Computed values

Task: estimate the GGA-PBEsol result for BaPbTi2S6 (P4/mmm) (superlattice with 2/2 periodicity).
Answer: volume 21.2 A^3/atom

Q: What does SG4 give for LaZrP2 (R-3m)?
A: The volume is 21.5 A^3/atom.

Task: estimate the GGA-PBEsol result for AlGaN2 (P-4m2) (2 + 2 superlattice).
Answer: volume 10.9 A^3/atom

Task: estimate the r²SCAN result for ZnSiP2 (zinc silicon phosphide) (R3m).
Answer: volume 19.1 A^3/atom

Task: estimate the EAM (force field) result for Cu4NiAg (Amm2).
Answer: volume 12.8 A^3/atom

Task: estimate the PET-OMAD-S (machine-learned potential) result for ZrPd2Zn (P63/mmc).
Answer: volume 16.6 A^3/atom

Q: What does HSE give for YLuLa6O2 (Pmma) (superlattice with 2/2 periodicity)?
A: The volume is 27.9 A^3/atom.

Task: estimate the GGA-PBEsol result for AgAuSnO2 (C2/c).
Answer: volume 16.3 A^3/atom

Task: estimate the GGA-PBEsol result for Co3Ni3Cu2 (Pmm2) (superlattice with 1/1 periodicity).
Answer: volume 10.6 A^3/atom

Task: estimate the GGA-PBEsol result for Ag2AlFeS4 (I-4).
Answer: volume 20.4 A^3/atom

Task: estimate the BEEF-vdW result for Nb3TaTiMo2 (R3m) (1 + 1 superlattice).
Answer: volume 17.2 A^3/atom

Q: What does GGA-PBEsol give for Ga2SSe2 (I41md)?
A: The volume is 27.3 A^3/atom.

Task: estimate the GGA-PBEsol result for V2SnSb (Pmma) (superlattice with 2/2 periodicity).
Answer: volume 19.1 A^3/atom

Q: What does r²SCAN give for LaCuZn2Si (Imm2)?
A: The volume is 18.2 A^3/atom.

Q: What does GGA-PBEsol give for MoWN4 (P-6m2) (1 + 1 superlattice)?
A: The volume is 9.4 A^3/atom.

Task: estimate the r2SCAN+rVV10 result for BaLa2Co (R3m).
Answer: volume 36.2 A^3/atom